DFT results

[PBEsol + a wind-force scattering model] monoclinic CuAl (C2/m), single Al self-diffusion hop by the vacancy mechanism, migration path starting at Al on 2d and ending at Al on 4i, where the closest neighbor is Cu, 2.50 Å away, path vector -0.12a + 0b + -0.5c with β = 125°, length 2.88 Å (remark: the same calculation in r2SCAN missed its lab check): electron-wind coefficient K = Z*_wind ρ for current along the jump (negative for a push along the electron flow) = -52 μΩ cm
[rev-vdW-DF2] Si(111) slab with a single H atom adsorbed on every top-layer atom, band of the Si-Si stretch of Si bonded to three C and Si (mixed with the motion of the slab's own bonds; one mode per cell) at the reacting site after the step Si-H* + SiMe3(NMe2) → Si-SiMe3* + HNMe2, supercell cross-section 1.2 nm² (remark: not checked against measurements; the product may have lower forms; less sure, as it couples to atoms that were held): surface-normal component of the infrared intensity per cell = 0.5 km/mol
[r2SCAN-D4//ωB97X-D3(BJ)] gaseous MnMe(CO)3, name: tricarbonyl(methyl)manganese (remark: a ground state's spin is unsure): electronic energy difference (triplet minus singlet) = 0.32 eV, ΔE_el (quintet − singlet) = 0.73 eV
[DFT (r2SCAN)] tetragonal ordered Ge0.25Si0.75 (P-4m2), Co_Ge defect, alloy with ordered site occupancies (remark: may be far off, from a poor partition): Bader charge of the Co atom in charge state +1 = -0.67 e, Bader charge of the Co atom in charge state 0 = -0.53 e
[HSE06-D3(BJ)//r2SCAN+rVV10] beta-Si3N4 (0001) with 6.0 OH and 6.0 NH groups per nm², reaction O-H* + Hf(OiPr)4 → O-Hf(OiPr)3* + iPrOH (Hf(OiPr)4 = tetraisopropoxohafnium), simulation cell cross-section 1.50 nm² (remark: not checked against measurements; the slab has a lower form): ΔE, separated reactants → adsorbed products = -1.69 eV, ΔE_rxn (separated reactants → separated products) = -0.87 eV, energy required to desorb the gaseous product = 0.82 eV
[optB88-vdW//rev-vdW-DF2] Ta(HN(CH3)2)(N(CH3)2)3(NH) adsorbed on N-terminated ε-TaN(10-11) (remark: the same calculation in rev-vdW-DF2 missed its lab check): E_form using solid Ta and CH4, NH3 and H2 gases as references = 1.62 eV
[DFT (r2SCAN)] Si dangling bond back-bonded to three Si atoms near the HfO2/Si(001) interface, 0.7 Å into the Si from interface 2, the lower (001) face of Si against HfO2, total charge 0, reaction: Si• + H2 → Si-H + H (remark: one path at one site in one model; the released atom ends up bonded, not free; the same calculation in HSE06 missed its lab check): forward reaction barrier = 0.88 eV, reverse reaction barrier = 0.94 eV, energy change of the reaction (products minus reactants) = -0.06 eV
[transition-state theory on r2SCAN+rVV10] a-SiCN:H with 39 at.% H (modeled as Si36N22C28H54), reaction Si-N + H2O → Si-OH + H-N of one molecule with one Si-N bond, one bond picked for low TS energy, r = 1.75 Å, attacked Si coordination: 1 H + 3 N, leaving N coordination: 3 Si (113°, 122° to the bond) (remark: not checked against measurements; the glass is a bond-switching model; may be several orders of magnitude too high; the highest of 2 saddles; no tunnelling or back reaction): log10 of the reaction rate constant k in s⁻¹ at 25 °C, starting from the molecular precursor state beside the bond = -2.5, log₁₀ of the pseudo-first-order rate constant per bond in s⁻¹, in equilibrium with gas at 1 bar and 25 °C = -3.0
[rev-vdW-DF2] O-transfer step from adsorbed CH2C(O)CHC(O)O to the Cu(111) surface, CH2C(O)CHC(O)O* → CH2C(O)CHCO* + O* (remark: this method missed its lab check): E_a from the adsorbed reactant = 1.11 eV
[r2SCAN with semicore states] InGaZnO4 in a low-density amorphous state at 5.24 g/cm³, In atom (bonded to 5 O at 2.05 to 2.19 Å), defect-free, melt-quenched sample 4 (remark: such values missed their lab check, which had only other elements; a learned potential made the glass): ¹¹⁵In NQCC (C_Q) = 183 MHz
[LAK ΔSCF on r2SCAN geometries] amorphous ZrO2 film with TiN(001) top and bottom electrodes and 5.2 × 10¹⁴ cm⁻² of extra oxygen, O atom (bonded to 1 Ti at 1.87 Å and 2 Zr at 2.14 to 2.25 Å; 2.0 Å into the amorphous ZrO2 from the electrode's outer plane) in a stack (remark: atoms' shifts narrowly missed their lab check; one small model of the interface; the oxide's binding energies are probably too high): O 1s binding energy relative to the Fermi level, calibrated to one measured line = 530.10 eV
[r2SCAN+rVV10] (Al + V)-doped rutile TiO2 (8-f.u. cell, Ti sites substituted with 1 Al and 1 V), most stable configuration found, fully relaxed cell, P1 symmetry (remark: not checked against measurements): average bond length at the Ti sites = 1.933 angstrom, length of the shortest bond to any titanium atom = 1.801 angstrom, Ti effective coordination number = 5.5, largest Ti displacement magnitude u_max from ideal positions = 0.24 angstrom, average bond length at the V sites = 1.798 angstrom, length of the shortest bond to any vanadium atom = 1.714 angstrom